First-principles data

## Cs₂InCrI₆ (Fm3̄m, no. 225)
MACE-MPA-0 (machine-learned potential) results
remark: not the ground state
formation enthalpy: -1.03 eV atom⁻¹

## Ag₃Hg₂In₃Te₄Se₄ (P2, no. 3)
r²SCAN results
formation enthalpy: -0.38 eV atom⁻¹

## MgCuP (P6₃mc, no. 186)
PET-MAD-S 1.6+D3(BJ) (machine-learned potential) results
formation enthalpy: -0.48 eV atom⁻¹

## Ti₃MoCu₂ (P4/mmm, no. 123)
SevenNet-0 (machine-learned potential) results
formation enthalpy: -0.19 eV atom⁻¹

## In₆NSb₂PAs₂ (Cm, no. 8)
MS-PBEl results
remark: doubtful: it includes the strain energy of another functional's geometry
formation enthalpy: 0.00 eV atom⁻¹

## La₃Y₅Bi₄As₂Te₂ (Cm, no. 8)
r2SCAN+D3(BJ) results
remark: doubtful: it includes the strain energy of another functional's geometry
formation enthalpy: -1.47 eV atom⁻¹

## C15 TiCo2 (Fd-3m)
PBEsol results
formation enthalpy: -0.35 eV atom⁻¹

## Mn₂AsSb (P6̄m2, no. 187)
PBEsol results
formation enthalpy: -0.07 eV atom⁻¹

## Sc₈Se₃S₃ (C2/m, no. 12)
MACE-MPA-0 (machine-learned potential) results
formation enthalpy: -1.45 eV atom⁻¹

## Fr₂PtH₂ (I4/mmm, no. 139)
HSE06 results
remark: doubtful: it includes the strain energy of another functional's geometry
formation enthalpy: -0.30 eV atom⁻¹

## W₄Ta₇Mo₅ (P4̄3m, no. 215)
PET-OMat-S (machine-learned potential) results
formation enthalpy: -0.13 eV atom⁻¹

## LaNi₄Si₂ (I4/mcm, no. 140)
r²SCAN results
formation enthalpy: -0.57 eV atom⁻¹

## Ta₂Ni₃Al (P6₃/mmc, no. 194)
MACE-MPA-0 (machine-learned potential) results
formation enthalpy: -0.37 eV atom⁻¹

## AgCu₃ (P4/nmm, no. 129)
vdW-DF3-opt2 results
remark: doubtful: it includes the strain energy of another functional's geometry
formation enthalpy: 0.05 eV atom⁻¹

## LaRh2CoGa4 (R-3m)
SevenNet-0 (machine-learned potential) results
formation enthalpy: -0.63 eV atom⁻¹

## Hg₃STe₂ (Cmc2₁, no. 36)
PBEsol results
formation enthalpy: -0.15 eV atom⁻¹